Relaxed structures from a DFT study of these cases:
- an O vacancy with added H near the interface of orthorhombic Hf0.5Zr0.5O2(100) on amorphous SiO2
- an O vacancy near the interface of orthorhombic Hf0.5Zr0.5O2(100) on amorphous SiO2

They can include metastable forms and reference structures, such as a clean host or a free molecule. Learned potentials proposed many of the starting structures, and made any amorphous part.

A periodic cell (HHf25O173Si37Zr25, charge -1), relaxed in r2SCAN:
261
Lattice="11.3069 0 0 0.0483 11.343 0 0 0 25.8547" pbc="T T T"
O 9.688 8.032 0.001
O 11.204 10.296 0.026
O 6.755 1.05 0.137
O 2.857 6.017 0.238
O 7.262 8.851 0.233
O 9.326 1.886 0.251
O 0.311 6.786 0.335
O 4.947 7.644 0.253
O 4.877 4.081 0.364
O 2.454 10.952 0.386
Zr 2.435 1.89 0.949
Zr 9.132 4.134 0.877
Hf 1.055 4.967 0.917
Hf 3.557 9.36 1.147
Zr 4.693 5.803 1.243
Zr 11.328 8.637 1.191
Zr 6.874 10.697 1.28
Hf 10.493 0.64 1.44
Hf 5.931 2.768 1.366
Hf 8.25 7.429 1.398
O 4.267 1.601 1.747
O 8.83 10.76 1.724
O 10.919 3.677 1.784
O 6.62 6.19 1.865
O 1.875 8.444 1.907
O 7.763 3.323 2.398
O 2.057 3.52 2.384
O 5.357 10.147 2.431
O 0.976 1.148 2.451
O 8.972 5.619 2.498
O 9.941 7.947 2.548
O 6.511 1.062 2.719
O 4.179 8.022 2.728
O 11.073 10.265 2.68
O 3.487 5.683 2.823
O 0.776 6.106 2.944
O 7.493 8.697 2.936
O 5.36 3.975 2.999
O 3.037 10.742 3.002
O 9.815 1.626 3.106
Zr 4.632 0.572 3.629
Zr 0.264 2.895 3.628
Zr 7.217 5.034 3.577
Zr 2.458 7.356 3.706
Zr 9.303 9.713 3.74
H 5.005 6.265 3.868
Hf 7.981 1.803 4.039
Hf 10.345 6.33 4.015
Hf 5.662 8.721 3.999
Hf 1.289 10.924 3.992
Hf 3.418 4.088 4.071
O 3.443 1.989 4.408
O 5.782 6.446 4.436
O 10.29 4.268 4.48
O 1.295 8.839 4.516
O 8.09 11.11 4.508
O 0.517 1.316 5.014
O 7.331 3.56 5.034
O 9.629 8.122 5.031
O 5.062 10.405 5.028
O 8.42 5.912 5.13
O 1.655 3.583 5.215
O 2.741 5.846 5.188
O 6.195 1.341 5.316
O 4.066 8.071 5.306
O 10.733 10.419 5.26
O 7.001 8.848 5.625
O 4.58 4.187 5.737
O 0.185 6.528 5.711
O 2.476 11.091 5.718
O 9.182 2.038 5.753
Zr 2.325 1.819 6.303
Zr 9.05 4.146 6.307
Zr 0.067 8.655 6.282
Zr 6.852 10.954 6.323
Zr 4.704 6.255 6.516
Hf 10.378 0.672 6.615
Hf 3.633 9.648 6.613
Hf 5.884 2.974 6.701
Hf 1.376 5.151 6.688
Hf 8.068 7.489 6.662
O 1.907 8.538 7.127
O 8.71 10.873 7.145
O 4.141 1.722 7.16
O 10.923 3.989 7.15
O 0.843 1.145 7.596
O 5.395 10.205 7.606
O 9.9 7.978 7.66
O 7.721 3.361 7.798
O 3.161 5.63 7.786
O 8.743 5.735 7.778
O 11.069 10.241 7.818
O 1.98 3.398 7.938
O 4.19 7.998 7.93
O 6.54 1.137 7.973
O 7.567 8.712 8.317
O 0.733 6.266 8.351
O 3.063 10.813 8.373
O 9.789 1.709 8.452
O 5.202 3.827 8.5
Zr 6.877 5.218 8.764
Zr 4.743 0.643 8.948
Zr 2.471 7.434 8.932
Zr 9.264 9.803 8.882
Zr 0.15 2.898 8.95
Hf 10.173 6.451 9.186
Hf 5.728 8.629 9.217
Hf 1.234 10.854 9.157
Hf 7.92 1.949 9.382
Hf 3.393 4.031 9.398
O 5.57 6.531 9.631
O 1.192 8.797 9.663
O 10.28 4.378 9.804
O 3.495 1.943 9.994
O 8.293 11.285 9.997
O 0.647 1.234 10.113
O 9.597 8.207 10.243
O 5.196 10.435 10.178
O 2.683 5.835 10.309
O 8.418 6.021 10.388
O 10.73 10.424 10.381
O 7.271 3.72 10.468
O 6.167 1.453 10.622
O 1.576 3.56 10.646
O 3.874 8.208 10.601
O 6.985 8.909 10.937
O 11.289 6.575 11.015
O 9.167 2.228 11.147
O 4.599 4.279 11.108
O 2.266 10.838 11.147
Zr 2.166 1.565 11.532
Zr 9.005 4.317 11.482
Zr 4.433 6.4 11.474
Zr 0.117 8.699 11.459
Zr 6.722 10.936 11.648
Hf 9.958 0.429 11.683
Hf 8.236 7.576 11.828
Hf 1.202 5.292 11.869
Hf 5.905 3.057 12.109
O 6.376 6.399 12.146
O 1.795 8.23 12.325
Hf 3.342 9.487 12.316
O 10.843 4.012 12.522
O 0.242 1.495 12.628
O 8.441 11.093 12.599
O 2.978 5.819 12.871
O 9.886 8.2 12.904
O 3.461 1.025 12.994
O 8.766 5.831 13.003
O 10.963 10.357 12.97
O 6.088 1.271 13.129
O 5.142 10.401 13.071
O 4.605 7.749 13.221
O 1.882 3.287 13.278
O 7.445 3.818 13.263
Si 0.263 2.893 13.414
O 7.287 8.31 13.538
O 4.541 3.434 13.623
Si 6.106 7.259 13.57
Si 4.792 0.519 13.774
O 0.762 5.864 13.807
Si 10.322 9.301 14.033
Si 7.806 5.169 14.154
O 2.7 9.862 14.197
Si 3.152 3.515 14.393
Si 2.244 6.123 14.353
O 6.485 6.043 14.622
O 11.054 2.713 14.89
O 0.285 8.748 14.855
O 9.189 9.622 15.149
O 2.853 4.881 15.205
O 2.505 7.439 15.231
Si 1.864 8.933 15.195
O 4.77 0.677 15.408
O 2.846 2.349 15.491
O 8.69 5 15.5
O 0.37 0.299 15.991
Si 11.075 1.776 16.2
Si 4.1 1.83 16.36
O 5.043 3.161 16.547
O 9.522 7.366 16.469
O 9.516 1.579 16.59
Si 9.211 8.955 16.637
Si 9.407 5.777 16.733
O 1.785 9.547 16.72
O 10.799 5.011 17.067
Si 0.551 10.495 17.154
O 0.541 2.628 17.34
O 7.494 3.082 17.302
O 7.786 9.146 17.445
O 10.445 9.698 17.411
Si 6.036 3.586 17.747
Si 8.688 2.164 17.84
O 3.687 1.383 17.874
Si 11.068 3.807 18.132
O 8.633 5.582 18.128
O 6.095 5.159 18.163
O 0.868 11.316 18.519
O 8.057 0.925 18.65
O 9.714 3.086 18.706
Si 7.072 8.914 18.91
O 5.577 2.743 19.049
Si 7.336 5.811 19.022
O 5.456 9.052 19.195
Si 4.267 1.842 19.334
O 7.304 7.382 19.328
O 0.627 4.328 19.366
O 1.248 6.906 19.697
O 7.777 9.964 19.921
Si 8.426 0.073 19.967
Si 0.296 10.948 19.983
O 4.734 0.535 20.138
O 0.511 9.368 20.115
O 10.05 11.266 20.087
O 3.299 2.66 20.367
O 7.476 5.064 20.443
Si 1.15 5.439 20.381
O 3.065 8.749 20.378
Si 1.539 8.241 20.576
Si 4.668 8.793 20.612
O 2.633 5.102 20.891
O 0.969 0.441 21.141
O 7.952 0.92 21.233
O 5.076 4.378 21.181
Si 3.568 3.909 21.402
O 5.132 7.438 21.376
Si 4.687 0.165 21.718
Si 6.568 4.628 21.705
O 0.206 5.524 21.699
O 5.046 9.934 21.704
O 1.129 7.934 22.116
O 3.254 0.442 22.345
O 7.188 3.265 22.287
Si 7.226 1.667 22.431
Si 1.684 0.667 22.556
O 5.744 1.043 22.567
O 6.473 5.78 22.843
Si 0.481 6.633 22.858
Si 5.428 7.022 22.92
O 3.374 3.674 22.998
O 1.382 2.153 23.123
O 4.076 6.657 23.715
O 10.414 6.83 23.675
O 1.244 10.939 23.677
O 8.107 1.394 23.764
O 6.129 8.234 23.757
O 1.613 6.215 23.917
Si 2.501 2.862 24.106
Si 2.818 6.96 24.735
O 3.294 1.74 24.935
O 2.649 8.489 25.208
Si 7.943 1.895 25.269
Si 10.177 6.49 25.26
Si 5.857 8.687 25.273
Si 1.158 11.129 25.267
O 1.87 3.616 25.443
O 10.674 4.819 25.462
O 7.445 3.401 25.614
O 5.189 10.107 25.667
O 0.609 1.258 25.776
O 8.631 5.938 25.773

A periodic cell (HHf25O173Si37Zr25, charge -1), relaxed in r2SCAN:
261
Lattice="11.3069 0 0 0.0483 11.343 0 0 0 25.8547" pbc="T T T"
O 9.69 7.995 0.01
O 11.194 10.268 0.033
O 6.732 1.07 0.163
O 2.877 6.011 0.166
O 4.943 7.654 0.233
O 7.265 8.845 0.248
O 9.31 1.887 0.278
O 0.353 6.789 0.31
O 4.878 4.124 0.405
O 2.449 10.926 0.377
Zr 2.416 1.851 0.967
Zr 9.112 4.129 0.952
Hf 1.096 4.988 0.974
Hf 3.557 9.314 1.092
Zr 11.306 8.608 1.201
Zr 4.646 5.846 1.312
Zr 6.837 10.694 1.286
Hf 10.467 0.617 1.44
Hf 5.908 2.785 1.367
Hf 8.231 7.405 1.405
O 8.803 10.751 1.731
O 4.252 1.599 1.771
O 10.919 3.685 1.823
O 6.601 6.198 1.854
O 1.872 8.441 1.887
O 7.691 3.32 2.422
O 2.029 3.421 2.447
O 5.315 10.086 2.407
O 0.944 1.094 2.457
O 8.902 5.615 2.577
O 9.915 7.93 2.557
O 6.482 1.025 2.743
O 3.203 5.588 2.671
O 4.17 7.91 2.668
O 11.039 10.242 2.684
O 0.7 6.121 2.928
O 5.288 4.04 3.009
O 7.484 8.695 2.952
O 3.014 10.721 3.018
O 9.792 1.625 3.105
Zr 4.601 0.517 3.63
Zr 0.261 2.864 3.63
Zr 7.068 5.125 3.663
Zr 2.446 7.331 3.662
Zr 9.274 9.701 3.73
Hf 7.955 1.818 4.023
Hf 3.431 4.092 4.044
Hf 10.312 6.308 4.022
Hf 5.649 8.599 3.983
Hf 1.26 10.883 3.986
O 3.489 1.995 4.444
O 10.329 4.247 4.513
O 5.855 6.543 4.473
O 1.239 8.797 4.49
O 8.1 11.108 4.521
O 0.508 1.286 5.027
O 9.582 8.099 5.047
O 5.066 10.355 5.033
O 7.304 3.558 5.051
O 2.766 5.814 5.137
O 1.677 3.56 5.238
O 8.473 5.841 5.222
O 6.19 1.297 5.322
O 3.943 8.108 5.267
O 10.72 10.39 5.272
O 4.699 4.247 5.748
O 0.197 6.531 5.711
O 6.963 8.829 5.669
O 2.463 11.07 5.712
O 9.171 2.025 5.754
Zr 2.296 1.793 6.294
Zr 9.081 4.101 6.312
Zr 4.64 6.334 6.332
Zr 0.072 8.636 6.28
Zr 6.852 10.895 6.305
Hf 10.358 0.638 6.615
Hf 8.107 7.442 6.609
Hf 3.652 9.679 6.625
Hf 5.856 2.851 6.673
Hf 1.359 5.138 6.675
O 4.136 1.651 7.127
O 1.926 8.558 7.131
O 10.928 3.991 7.171
O 8.694 10.832 7.163
O 0.813 1.125 7.603
O 7.617 3.425 7.72
O 3.092 5.622 7.73
O 9.894 7.963 7.651
O 5.395 10.236 7.658
O 8.706 5.725 7.848
O 11.041 10.221 7.834
O 1.981 3.362 7.942
H 5.356 5.713 7.887
O 4.28 7.968 7.889
O 6.561 1.12 7.969
O 0.723 6.276 8.35
O 7.513 8.597 8.325
O 9.754 1.76 8.422
O 3.058 10.824 8.391
O 5.211 3.619 8.53
Zr 6.817 5.226 8.877
Zr 2.49 7.429 8.884
Zr 9.22 9.761 8.894
Zr 4.747 0.691 8.963
Zr 0.152 2.896 8.961
Hf 10.164 6.441 9.183
Hf 1.217 10.839 9.155
Hf 5.702 8.738 9.301
Hf 7.915 1.966 9.361
Hf 3.396 4.043 9.362
O 1.206 8.784 9.659
O 10.292 4.38 9.813
O 5.773 6.723 9.788
O 3.488 1.959 10.019
O 8.295 11.309 9.989
O 0.617 1.229 10.123
O 9.588 8.184 10.244
O 2.724 5.859 10.288
O 5.154 10.508 10.256
O 7.29 3.726 10.444
O 8.408 6.011 10.431
O 10.709 10.401 10.373
O 6.185 1.486 10.639
O 1.593 3.576 10.635
O 3.876 8.248 10.575
O 4.667 4.352 11.044
O 11.299 6.576 11.02
O 7.025 9.003 10.969
O 9.176 2.242 11.133
O 2.238 10.849 11.151
Zr 2.158 1.565 11.538
Zr 9.024 4.326 11.496
Zr 4.46 6.452 11.47
Zr 0.129 8.69 11.451
Hf 9.978 0.444 11.665
Zr 6.738 10.998 11.691
Hf 8.221 7.585 11.844
Hf 1.227 5.306 11.859
Hf 5.908 3.091 12.105
O 6.384 6.383 12.217
O 1.817 8.254 12.322
Hf 3.345 9.532 12.323
O 10.859 4.032 12.517
O 0.243 1.514 12.631
O 8.459 11.169 12.622
O 2.999 5.843 12.859
O 9.878 8.221 12.893
O 3.447 1.011 13.002
O 8.784 5.845 13.027
O 10.971 10.368 12.956
O 6.067 1.312 13.147
O 5.16 10.42 13.106
O 4.617 7.777 13.222
O 1.881 3.304 13.279
O 7.443 3.842 13.26
Si 0.264 2.912 13.416
O 4.52 3.46 13.578
Si 6.109 7.27 13.612
O 7.287 8.324 13.558
Si 4.784 0.536 13.794
O 0.782 5.884 13.792
Si 10.325 9.319 14.022
Si 7.813 5.188 14.168
O 2.698 9.89 14.198
Si 2.261 6.152 14.34
Si 3.152 3.541 14.387
O 6.502 6.064 14.674
O 0.287 8.757 14.842
O 11.036 2.731 14.884
O 9.194 9.639 15.139
O 2.871 4.911 15.194
O 2.514 7.466 15.224
Si 1.862 8.955 15.193
O 4.759 0.696 15.426
O 2.853 2.38 15.488
O 8.702 4.994 15.508
O 0.359 0.316 15.978
Si 11.067 1.794 16.196
Si 4.094 1.856 16.375
O 9.513 7.378 16.462
O 9.514 1.599 16.604
O 5.053 3.175 16.55
Si 9.207 8.97 16.627
Si 9.412 5.789 16.736
O 1.775 9.571 16.716
O 10.812 5.04 17.072
Si 0.539 10.519 17.15
O 0.55 2.65 17.32
O 7.497 3.091 17.337
O 7.78 9.167 17.43
O 10.438 9.715 17.403
Si 6.035 3.598 17.762
O 3.666 1.421 17.886
Si 8.703 2.185 17.866
Si 11.091 3.828 18.127
O 8.635 5.588 18.127
O 6.092 5.173 18.164
O 0.795 0.017 18.506
O 8.089 0.947 18.688
O 9.741 3.11 18.714
Si 7.075 8.929 18.898
Si 7.336 5.824 19.018
O 5.562 2.76 19.062
O 5.46 9.072 19.188
O 0.677 4.336 19.347
O 7.311 7.396 19.309
Si 4.25 1.862 19.353
O 1.287 6.912 19.693
O 7.789 9.967 19.913
Si 8.445 0.07 19.992
Si 0.315 10.963 19.982
O 4.709 0.544 20.142
O 0.565 9.385 20.062
O 10.066 11.248 20.127
O 3.294 2.673 20.401
O 7.472 5.073 20.436
Si 1.171 5.447 20.379
O 3.089 8.742 20.427
Si 1.552 8.248 20.577
Si 4.696 8.805 20.618
O 2.64 5.113 20.929
O 0.996 0.449 21.141
O 5.083 4.371 21.218
O 7.964 0.893 21.27
Si 3.57 3.917 21.443
O 5.2 7.452 21.357
Si 4.688 0.175 21.725
Si 6.585 4.627 21.709
O 0.188 5.535 21.666
O 5.079 9.95 21.705
O 1.064 7.957 22.099
O 7.225 3.267 22.274
O 3.26 0.424 22.373
Si 7.233 1.671 22.445
Si 1.69 0.664 22.571
O 5.737 1.077 22.56
O 6.506 5.781 22.845
Si 0.458 6.633 22.839
Si 5.467 7.028 22.905
O 3.372 3.681 23.037
O 1.393 2.147 23.149
O 4.091 6.678 23.657
O 10.404 6.781 23.686
O 1.228 10.93 23.676
O 8.09 1.399 23.792
O 6.168 8.231 23.753
O 1.625 6.219 23.855
Si 2.503 2.86 24.144
Si 2.83 6.953 24.678
O 3.302 1.734 24.962
O 2.664 8.484 25.162
Si 7.927 1.908 25.294
Si 10.195 6.453 25.28
Si 5.876 8.685 25.263
Si 1.143 11.104 25.269
O 1.87 3.595 25.495
O 10.69 4.808 25.531
O 7.436 3.413 25.637
O 5.207 10.112 25.639
O 0.592 1.231 25.782
O 8.641 5.907 25.812

A periodic cell (HHf25O173Si37Zr25, charge -1), relaxed in r2SCAN:
261
Lattice="11.3069 0 0 0.0483 11.343 0 0 0 25.8547" pbc="T T T"
O 9.701 7.998 0.005
O 11.21 10.257 0.034
O 6.733 1.069 0.148
O 2.882 6.004 0.156
O 4.945 7.655 0.237
O 9.316 1.871 0.268
O 0.362 6.786 0.295
O 7.269 8.844 0.257
O 4.896 4.129 0.385
O 2.463 10.923 0.379
Zr 9.123 4.126 0.931
Zr 2.422 1.847 0.958
Hf 1.101 4.985 0.966
Hf 3.571 9.319 1.116
Zr 11.334 8.595 1.2
Zr 4.653 5.843 1.302
Zr 6.842 10.703 1.283
Hf 10.478 0.605 1.433
Hf 5.915 2.788 1.353
Hf 8.247 7.409 1.403
O 8.807 10.739 1.73
O 4.261 1.601 1.766
O 10.921 3.675 1.806
O 6.598 6.218 1.879
O 1.901 8.426 1.895
O 0.956 1.084 2.448
O 7.697 3.324 2.408
O 2.024 3.42 2.422
O 5.345 10.085 2.432
O 9.933 7.926 2.54
O 8.916 5.607 2.553
O 6.495 1.032 2.726
O 3.211 5.6 2.658
O 4.217 7.902 2.692
O 11.051 10.236 2.683
O 0.712 6.108 2.907
O 5.294 4.054 2.993
O 7.504 8.666 2.983
O 3.035 10.704 3.011
O 9.798 1.616 3.094
Zr 4.623 0.527 3.631
Zr 0.256 2.853 3.619
Zr 7.092 5.114 3.635
Zr 2.488 7.328 3.686
Zr 9.279 9.701 3.726
Hf 7.96 1.82 4.014
Hf 3.406 4.088 4.018
Hf 10.337 6.296 3.998
Hf 5.667 8.598 4.022
Hf 1.28 10.877 3.98
O 3.455 1.97 4.41
O 10.323 4.233 4.496
O 1.257 8.794 4.486
O 8.102 11.121 4.523
O 5.929 6.532 4.588
O 0.509 1.272 5.015
O 7.327 3.558 5.034
O 9.609 8.089 5.008
O 2.734 5.809 5.123
O 5.086 10.364 5.053
O 1.66 3.548 5.223
O 8.493 5.849 5.178
O 6.178 1.345 5.3
O 3.994 8.082 5.272
O 10.716 10.383 5.269
O 4.587 4.176 5.708
O 0.187 6.511 5.71
O 7.025 8.887 5.713
O 2.485 11.066 5.71
O 9.172 2.015 5.755
Zr 2.334 1.797 6.278
Zr 9.069 4.106 6.304
Zr 0.064 8.618 6.255
Zr 6.848 10.968 6.293
Zr 4.789 6.218 6.396
Hf 8.084 7.391 6.53
Hf 10.385 0.65 6.592
Hf 1.394 5.125 6.649
Hf 3.664 9.645 6.604
Hf 5.89 2.981 6.687
O 1.909 8.557 7.108
O 4.143 1.709 7.168
O 10.93 3.978 7.16
O 8.687 10.827 7.182
O 0.844 1.137 7.583
O 9.846 7.992 7.633
O 3.163 5.628 7.734
O 5.45 10.192 7.687
O 7.728 3.357 7.805
O 8.724 5.732 7.796
O 11.094 10.235 7.811
O 1.982 3.388 7.94
O 4.195 8 7.906
O 6.548 1.148 7.972
O 0.726 6.272 8.32
O 3.095 10.812 8.373
O 9.794 1.684 8.451
O 5.193 3.807 8.505
O 7.54 8.538 8.452
Zr 6.834 5.213 8.733
Zr 4.755 0.685 8.947
Zr 0.151 2.896 8.94
Zr 2.455 7.417 8.865
Zr 9.343 9.859 8.88
H 7.852 7.934 9.146
Hf 1.266 10.858 9.142
Hf 10.18 6.449 9.163
Hf 5.539 8.722 9.319
Hf 7.929 1.959 9.376
Hf 3.381 4.049 9.373
O 5.587 6.581 9.646
O 1.194 8.791 9.646
O 10.279 4.395 9.798
O 3.507 1.962 10.011
O 8.302 11.278 10.012
O 0.676 1.242 10.095
O 9.569 8.233 10.219
O 2.683 5.853 10.287
O 5.097 10.499 10.288
O 8.412 6.062 10.388
O 10.75 10.444 10.369
O 7.275 3.732 10.471
O 6.19 1.464 10.621
O 1.575 3.574 10.64
O 3.861 8.238 10.583
O 11.289 6.599 11
O 6.944 8.928 10.95
O 9.181 2.243 11.136
O 4.604 4.307 11.096
O 2.239 10.842 11.142
Zr 0.145 8.711 11.448
Zr 2.166 1.575 11.528
Zr 8.997 4.342 11.469
Zr 4.435 6.407 11.46
Hf 9.953 0.443 11.678
Zr 6.723 10.963 11.679
Hf 1.198 5.305 11.851
Hf 8.229 7.594 11.856
Hf 5.904 3.077 12.094
O 6.371 6.406 12.156
O 1.816 8.266 12.321
Hf 3.353 9.547 12.334
O 10.839 4.033 12.509
O 0.235 1.512 12.608
O 8.443 11.124 12.621
O 2.972 5.834 12.854
O 9.891 8.219 12.89
O 3.45 0.97 12.991
O 8.758 5.849 13.005
O 10.967 10.371 12.956
O 6.072 1.291 13.124
O 5.175 10.4 13.127
O 4.597 7.766 13.206
O 1.875 3.289 13.272
O 7.436 3.834 13.26
Si 0.252 2.907 13.398
O 4.521 3.427 13.6
Si 6.091 7.268 13.575
O 7.279 8.316 13.552
Si 4.793 0.528 13.793
O 0.759 5.886 13.787
Si 10.327 9.319 14.023
Si 7.796 5.181 14.155
O 2.7 9.883 14.208
Si 2.24 6.142 14.337
Si 3.143 3.526 14.387
O 6.473 6.053 14.627
O 0.286 8.759 14.844
O 11.03 2.721 14.867
O 9.19 9.635 15.134
O 2.849 4.898 15.187
O 2.501 7.454 15.224
Si 1.861 8.948 15.201
O 4.769 0.702 15.423
O 2.844 2.367 15.49
O 8.683 5.011 15.498
O 0.358 0.312 15.97
Si 11.066 1.792 16.184
Si 4.094 1.855 16.372
O 9.512 7.381 16.461
O 9.512 1.598 16.59
O 5.045 3.179 16.553
Si 9.203 8.972 16.626
Si 9.404 5.792 16.729
O 1.771 9.567 16.722
O 10.803 5.035 17.054
Si 0.535 10.521 17.148
O 0.547 2.652 17.305
O 7.494 3.087 17.327
O 7.776 9.167 17.427
O 10.433 9.719 17.399
Si 6.035 3.596 17.76
O 3.672 1.413 17.884
Si 8.702 2.181 17.854
Si 11.087 3.828 18.114
O 8.634 5.586 18.122
O 6.093 5.171 18.164
O 0.785 0.026 18.501
O 8.095 0.938 18.672
O 9.739 3.107 18.702
Si 7.073 8.927 18.896
Si 7.337 5.822 19.018
O 5.568 2.754 19.059
O 5.459 9.068 19.185
Si 4.256 1.856 19.349
O 0.671 4.341 19.333
O 7.314 7.395 19.306
O 1.292 6.911 19.684
O 7.786 9.967 19.909
Si 8.444 0.07 19.984
O 0.571 9.385 20.041
Si 0.313 10.962 19.977
O 4.717 0.538 20.138
O 10.063 11.24 20.131
O 3.3 2.667 20.396
O 7.474 5.074 20.436
Si 1.171 5.446 20.369
O 3.092 8.741 20.427
Si 1.554 8.248 20.568
Si 4.699 8.803 20.618
O 2.64 5.106 20.915
O 0.996 0.441 21.139
O 5.085 4.374 21.212
O 7.958 0.906 21.252
Si 3.573 3.915 21.435
O 5.206 7.452 21.358
Si 4.694 0.172 21.721
Si 6.585 4.629 21.71
O 0.192 5.537 21.658
O 5.086 9.947 21.703
O 1.056 7.964 22.086
O 7.223 3.269 22.278
O 3.264 0.418 22.364
Si 7.234 1.673 22.439
Si 1.695 0.657 22.567
O 5.739 1.075 22.557
O 6.507 5.782 22.846
Si 0.459 6.638 22.83
Si 5.47 7.033 22.908
O 3.373 3.68 23.029
O 1.398 2.14 23.143
O 4.093 6.687 23.657
O 10.403 6.783 23.675
O 1.239 10.921 23.674
O 8.097 1.391 23.779
O 1.629 6.23 23.845
O 6.172 8.234 23.759
Si 2.507 2.855 24.136
Si 2.831 6.961 24.679
O 3.31 1.731 24.953
O 2.665 8.488 25.172
Si 7.936 1.9 25.282
Si 10.197 6.458 25.27
Si 5.88 8.685 25.271
Si 1.158 11.092 25.267
O 1.873 3.59 25.484
O 10.692 4.811 25.517
O 7.45 3.407 25.62
O 5.213 10.112 25.652
O 0.602 1.22 25.774
O 8.641 5.912 25.804
